First-principles data

[r2SCAN meta-GGA] YSi (space group Pnma), (210) surface, ending in Si over Y: outer atoms move out from slab middle (Si) = 0.01 Å
[r2SCAN with HSE06 band edges] Cu2MgSiSeS3 (space group Cm, No. 8), Mg vacancy: transition level above valence band (0/-1) = 0.11 eV, transition level below conduction band (0/-1) = 2.58 eV, transition level above valence band (-1/-2) = 0.52 eV, transition level below conduction band (-1/-2) = 2.17 eV
[r2SCAN+rVV10 with HSE06 band edges] CsCdAsSe3 (space group P2_1/c, No. 14), Cs vacancy, under the most favorable growth conditions for the defect (remark: further charges may be stable): formation energy with Fermi level at valence band top (charge 0) = 1.37 eV, formation energy with Fermi level at valence band top (charge -1) = 1.92 eV
[r2SCAN meta-GGA] InPS4 (100) (space group I-4, No. 82), S termination above S and InP, from the bulk band edges: electron affinity = 3.8 eV
[HSE06 hybrid DFT] SrCaSe2 (space group R-3m), (10-17) surface, ending in half a plane of Ca over Se, from the bulk band edges: ionization energy = 4.9 eV
[r2SCAN with HSE06 band edges] ordered Ge0.3125Si0.6875 (space group Cm, No. 8), Ge vacancy, 2a site (0.87, 0, 0.06), most favorable growth conditions for the defect: formation energy with Fermi level in mid gap = 3.24 eV
[r2SCAN meta-GGA] Zn0.629Pb0.371Se (space group F-43m, No. 216), random mixed crystal (remark: The cell didn't keep the structure that is given, since its atoms moved up to 1.5 Å from their sites and it was strained by 8%, so its values are those of a distorted form): formation energy = -0.7 eV/atom
[HSE06 hybrid DFT] orthorhombic dicalcium germanide, Ca interstitial (remark: further charges may be stable): transition level above valence band (+2/+1) = 0.71 eV, transition level below conduction band (+2/+1) = 0.03 eV, transition level above valence band (+1/0) = 0.74 eV, transition level below conduction band (+1/0) = 0.00 eV
[r2SCAN meta-GGA] ordered zinc-blende Si0.5Ge0.5, Co_i diffusion, +1 charge state, unpaired electrons: 2: migration barrier (in all three dimensions) = 0.72 eV
[r2SCAN+rVV10 with HSE06 band edges] BaAu2SnS4 (space group C2221), Ba vacancy, in the growth that favours it most: formation energy with Fermi level in mid gap = 0.92 eV
[r2SCAN with HSE06 band edges] Cu2ZnSiTe2S2 (space group C2, No. 5), substitutional P impurity at the Si site, under the most favorable growth conditions for the defect: formation energy with Fermi level in mid gap = 2.18 eV
[r2SCAN+U] Sr2Ti6O13 (space group C2/m): calculated least direct gap = 0.87 eV
[r2SCAN+rVV10] Sc3SBr7 (space group P3m1, No. 156): layer spacing in the crystal = 6.18 Å, shortest contact between layers = 3.83 Å
[r2SCAN meta-GGA] columbite magnesium niobate (110), O termination above O and MgNb, from the bulk band edges: ionization energy = 7.5 eV
[r2SCAN+rVV10 with HSE06 band edges] Ag2HgSnTe3S (space group Cm, No. 8), substitutional N impurity at the Te site, 4b position, fractional coordinates 0.12, 0.24, 0.73: transition level above valence band (0/-1) = 0.03 eV, transition level below conduction band (0/-1) = 0.52 eV
[r2SCAN meta-GGA] U2SbN2 (001) (space group I4/mmm, No. 139), half a layer of Sb termination above U: surface energy = 1.0 J/m2